{"formula": "VMoH", "sg": "Cm", "xc": "DFT (PBEsol)", "remark": "doubtful: it includes the strain energy of another functional's geometry", "ΔHf [eV/atom]": -0.14}
{"formula": "orthorhombic Mo2Ti2CN", "sg": "Imm2, orthorhombic", "xc": "DFT (PBE)", "ΔHf [eV/atom]": -0.63}
{"formula": "monoclinic AgNaN2O4", "sg": "Cm, monoclinic", "xc": "PBE+D3(BJ)", "remark": "doubtful: it includes the strain energy of another functional's geometry", "ΔHf [eV/atom]": -0.53}
{"formula": "rhombohedral zirconium vanadium tungsten carbide (ZrVWC2)", "sg": "R3m, rhombohedral", "xc": "DFT (PBEsol)", "ΔHf [eV/atom]": -0.43}
{"formula": "orthorhombic iron nickel boride (FeNiB2)", "sg": "Pmn2_1, orthorhombic", "xc": "PET-OMat-S (machine-learned potential)", "ΔHf [eV/atom]": -0.30}
{"formula": "wurtzite cadmium(II) telluride", "xc": "r²SCAN+D4", "remark": "doubtful: it includes the strain energy of another functional's geometry", "ΔHf [eV/atom]": -0.53, "lab value": "CdTe (ZnS type, F-43m): formation enthalpy = -24.33 kcal/mol (298 K)"}
{"formula": "W3MoS6Se2", "sg": "Cm", "xc": "SevenNet-l3i5+D3(BJ) (machine-learned potential)", "ΔHf [eV/atom]": -0.88}
{"formula": "orthorhombic Ta-W compound TaW", "sg": "Cmmm, orthorhombic", "xc": "PET-MAD-S 1.6 (machine-learned potential)", "ΔHf [eV/atom]": -0.06}
{"formula": "orthorhombic iridium nickel silicide (Ir2NiSi6)", "sg": "Immm, orthorhombic", "xc": "RPBE", "remark": "doubtful: it includes the strain energy of another functional's geometry", "ΔHf [eV/atom]": -0.38}
{"formula": "monoclinic titanium vanadium silicide (TiVSi4)", "sg": "P2/c, monoclinic", "xc": "DFT (PBE)", "ΔHf [eV/atom]": -0.50}
{"formula": "Li2ZnSi2O6", "sg": "P2", "xc": "PBE+D3", "ΔHf [eV/atom]": -2.36}
{"formula": "HfTiSi4", "sg": "Amm2", "xc": "RPBE", "remark": "doubtful: it includes the strain energy of another functional's geometry", "ΔHf [eV/atom]": -0.51}
{"formula": "L12 Ni3Pt", "xc": "DFT (PBE)", "ΔHf [eV/atom]": -0.08}
{"formula": "monoclinic Lu4SO5", "sg": "C2, monoclinic", "xc": "DFT (r2SCAN)", "ΔHf [eV/atom]": -3.49}
{"formula": "trigonal GeSi2C2Sn", "sg": "P3m1, trigonal", "xc": "DFT (PBEsol)", "ΔHf [eV/atom]": 0.48}
{"formula": "trigonal barium strontium mercury arsenide (BaSrHgAs2)", "sg": "P3m1, trigonal", "xc": "SevenNet-l3i5 (machine-learned potential)", "ΔHf [eV/atom]": -0.82}
{"formula": "PdTe2", "sg": "Pa-3", "xc": "DFT (PBE)", "ΔHf [eV/atom]": -0.29, "lab value": "PdTe2 (P-3m1): formation enthalpy = -75.75 kJ/mol (298.15 K, solution calorimetry)"}
{"formula": "RbAgC2N2", "sg": "R-3", "xc": "PBE+D3", "remark": "doubtful: it includes the strain energy of another functional's geometry", "ΔHf [eV/atom]": -0.02}
{"formula": "Mo3Se4", "sg": "R-3m", "case": "sheet, 1 layer", "xc": "optB88-vdW", "remark": "doubtful: it includes the strain energy of another functional's geometry", "ΔHf [eV/atom]": -0.04}
{"formula": "monoclinic Al3GaIn2P3As3", "sg": "Cm, monoclinic", "xc": "PET-OMAD-S+D3(BJ) (machine-learned potential)", "ΔHf [eV/atom]": -0.30}
{"formula": "trigonal Co-Ag-Cu compound CoAgCu", "sg": "P3m1, trigonal", "xc": "DFT (r2SCAN)", "remark": "not the ground state; doubtful: it includes the strain energy of another functional's geometry", "ΔHf [eV/atom]": 0.29}
{"formula": "monoclinic hafnium tin oxide (HfSnO4)", "sg": "P2_1/c, monoclinic", "xc": "DFT (r2SCAN)", "ΔHf [eV/atom]": -2.87}
{"formula": "trigonal Ni-Au-Sn compound NiAuSn2", "sg": "P-3m1, trigonal", "xc": "DFT (PBE)", "ΔHf [eV/atom]": -0.23}
{"formula": "monoclinic ZrHfBr4Cl4", "sg": "P2, monoclinic", "xc": "optB88-vdW", "ΔHf [eV/atom]": -1.96}
{"formula": "cubic B4SbAs3", "sg": "P-43m, cubic", "xc": "AM05", "ΔHf [eV/atom]": 0.12}
{"formula": "monoclinic W4As3Te2I3", "sg": "Pm, monoclinic", "xc": "PBE+D3(BJ)", "ΔHf [eV/atom]": 0.11}
{"formula": "In2TeSe", "sg": "Cm", "case": "sheet, 1 layer", "xc": "MACE-MPA-0+D3(BJ) (machine-learned potential)", "ΔHf [eV/atom]": -0.31}
{"formula": "Hf2Zr2Si4SeS3", "sg": "I4mm", "xc": "PET-OMAD-S (machine-learned potential)", "ΔHf [eV/atom]": -1.26}
{"formula": "Pt2Mo-type Ni2Mo", "sg": "Immm, orthorhombic", "xc": "DFT (PBEsol)", "ΔHf [eV/atom]": -0.11}
{"formula": "rhombohedral lanthanum scandium gallium oxide (LaSc2GaO6)", "sg": "R3, rhombohedral", "xc": "DFT (PBEsol)", "ΔHf [eV/atom]": -3.13}
{"formula": "cubic rubidium potassium titanium chloride (RbKTiCl6)", "sg": "F-43m, cubic", "xc": "DFT (PBEsol)", "ΔHf [eV/atom]": -1.89}
{"formula": "monoclinic SnSi3CGe3", "sg": "Pm, monoclinic", "xc": "DFT (PBEsol)", "ΔHf [eV/atom]": 0.32}